gas-phase reaction SiI3CH2CHCH2 → SiI2CHCHCH2 + HI / CCSD(T)//PBE0-D3(BJ) (remark: the same calculation in ωB97M-V missed its lab check on main-group barriers) / Eyring activation enthalpy at 298 K (single step) 287.6 kJ/mol
the gas-phase reaction CH3NC(CH3)NCO → CH3NCCH2 + NHCO / ωB97M-V in PySCF (remark: this method missed its lab check on main-group barriers) / Eyring activation enthalpy at 298 K (single step) 179.4 kJ/mol
gas-phase ligand-exchange reaction TiCl₄ + SiH₃N(CH₃)₂ → Ti(N(CH₃)₂)Cl₃ + SiH₃Cl / PW6B95-D3(BJ)//ωB97X-D3(BJ) (remark: not checked against measurements) / Δ‡H at 298 K (singlet PES, referenced to separated reactants) 27.1 kJ/mol
gas-phase reaction HfCpCl3 + Si(CH3)(OSiH3)3 → Hf(CH3)CpCl2 + SiCl(OSiH3)3, second reactant: a molecular model of a methyl; surface modeled: a low-k organosilicate / PBE0-D3(BJ)//ωB97X-D3(BJ) (remark: not checked against measurements; another of the model's groups binds in the highest saddle, which may lie too low) / Δ‡H at 298 K (singlet PES, referenced to separated reactants) 153.8 kJ/mol
gas-phase oxidative addition Rh(C2H4)(acac) + H2O → RhH(C2H4)(acac)(OH), acac: acetylacetonate / ωB97M-V//ωB97X-D3(BJ) (remark: this method missed its lab check on activation energies) / Δ‡H at 298 K (singlet PES, referenced to separated reactants) 15.3 kJ/mol
the gas-phase reaction Hf(CH3)2Cp2 + HOSiH2OSiH2OH → Hf(OSiH2OSiH2OH)(CH3)2Cp + CpH, second reactant: a molecular model of a pair of neighbouring silanols; surface modeled: silica / PW6B95-D3(BJ)//ωB97X-D3(BJ) (remark: not checked against measurements; a proton relay through the neighboring OH wasn't searched, and can be far lower; another of the model's groups binds in the highest saddle, which may lie too low; part of the path wasn't followed, so the barrier may be higher) / Δ‡H at 298 K (singlet PES, referenced to separated reactants) 45.1 kJ/mol
the gas-phase reaction Ru(EtCp)Et(CO)2 + H2 → Ru(EtCp)H(CO)2 + C2H6 / PBE0-D3(BJ) (remark: not checked against measurements; oxidative addition wasn't searched) / single-step enthalpy barrier at 298 K from separated reactants 179.4 kJ/mol / ΔS^‡ of the elementary step at 298 K and 1 bar, vs. separated reactants -107 J/(mol K)
the gas-phase ligand exchange NiCl2 + Si2H6 → NiHCl + SiH3SiH2Cl / PBE0-D3(BJ)//ωB97X-D3(BJ) (remark: not checked against measurements; the saddle lies below the separated products) / activation enthalpy at 298 K relative to the separated reactants on the triplet surface 23.6 kJ/mol